DFT results

Within DFT (PBEsol), Pt₃LiB (P6̄2m, No. 189) is found to have a magnetization M of 0.0 μB/atom.

Within r²SCAN+rVV10, KGeON (Pca2₁, No. 29) is found to have a magnetization M of 0.0 μB/atom.

Ca6TiO8 (Fm-3m) was studied in r2SCAN meta-GGA, where its magnetization M equals 0.0 μB/atom.

BaSiP2 (C2/c) was studied in r²SCAN+rVV10, where its magnetization M equals 0.0 μB/atom.

K2SrAu4 (R-3m) was studied in r²SCAN+rVV10, where its magnetization M equals 0.0 μB/atom.

Within HSEsol, HgCuAgSiSe₄ (I4̄, No. 82) is found to have a magnetization M of 0.0 μB/atom.

Ga2GeTe2 (P3m1) was studied in r²SCAN+D4, where its magnetization M equals 0.0 μB/atom.

Ga₂Mg₃S₆ (R3̄m, No. 166) was studied in r2SCAN meta-GGA, where its magnetization M equals 0.0 μB/atom.

Within r2SCAN meta-GGA, MoBe8Sn4Si3P16 (I-4) (remark: the magnetic order is undecided) is found to have a magnetization M of 0.1 μB/atom.

Within r²SCAN+rVV10, ordered AlAs₀.₂₅P₀.₇₅ (Amm2, No. 38) is found to have a magnetization M of 0.0 μB/atom.

Within optB88-vdW, Hf2Se3S3 (Pm) is found to have a magnetization M of 0.0 μB/atom.

Within r²SCAN+rVV10, hexagonal cadmium telluride is found to have a magnetization M of 0.0 μB/atom.

Within r²SCAN+U+rVV10, MoIn₂O₆ (P321, No. 150) is found to have a magnetization M of 0.0 μB/atom.

InTa₃ (Fm3̄m, No. 225) was studied in r2SCAN meta-GGA, where its magnetization M equals 0.0 μB/atom.

monoclinic silver(I,III) oxide was studied in HSE06 hybrid DFT, where its magnetization M equals 0.0 μB/atom.

CuZn₂B₃C₁₆N₁₆ (Cm, No. 8) was studied in r²SCAN+rVV10, where its magnetization M equals 0.0 μB/atom.

Within r2SCAN meta-GGA, Si2BSb (I-42d) is found to have a magnetization M of 0.0 μB/atom.

Within r²SCAN+rVV10, K₁₆Si₈PoSe₇S₁₆ (Cm, No. 8) is found to have a magnetization M of 0.0 μB/atom.

Ba2NpNbO6 (C2/m) was studied in r2SCAN meta-GGA (remark: the magnetic order is undecided), where its magnetization M equals 0.4 μB/atom.

Within r²SCAN+rVV10, BaSeF (C2/m) is found to have a magnetization M of 0.0 μB/atom.

Within r2SCAN meta-GGA, LaMoGe3 (P63/mmc) is found to have a magnetization M of 0.0 μB/atom.

Pb₂GeTeSe₂ (P3m1, No. 156) was studied in r²SCAN+rVV10, where its magnetization M equals 0.0 μB/atom.

Within r2SCAN meta-GGA, GaTcSi (P4/nmm, No. 129) is found to have a magnetization M of 0.0 μB/atom.

ordered ZnTe₀.₈₇₅S₀.₁₂₅ (F4̄3m, No. 216) was studied in r²SCAN+rVV10, where its magnetization M equals 0.0 μB/atom.